{"formula": "monoclinic Na2Au2UTe4", "sg": "C2/m, no. 12", "xc": "r2SCAN+rVV10", "VBM-referenced center of mass of the occupied Te 5s partial DOS [eV]": -11.50, "number of electrons in occupied 5p states per Te atom": 4.5, "VBM-referenced center of mass of the occupied Te 5p partial DOS [eV]": -2.93}
{"formula": "tetragonal MnSbO4", "sg": "I41md, no. 109", "xc": "r2SCAN+U", "VBM-referenced center of mass of the occupied O 2p partial DOS [eV]": -4.02}
{"formula": "triclinic CsK2O", "sg": "P-1, no. 2", "xc": "r2SCAN+rVV10", "VBM-referenced center of mass of the occupied Cs 5p partial DOS [eV]": -9.96, "VBM-referenced center of mass of the occupied K 3p partial DOS [eV]": -15.01, "VBM-referenced center of mass of the occupied O 2p partial DOS [eV]": -1.66}
{"formula": "monoclinic K2Cr2UTe6", "sg": "C2/m, no. 12", "xc": "r2SCAN+rVV10", "VBM-referenced center of mass of the occupied U 5f partial DOS [eV]": -0.55, "number of electrons in occupied 5s states per Te atom": 1.8, "VBM-referenced center of mass of the occupied Te 5s partial DOS [eV]": -10.72, "number of electrons in occupied 5p states per Te atom": 4.6, "VBM-referenced center of mass of the occupied Te 5p partial DOS [eV]": -2.31}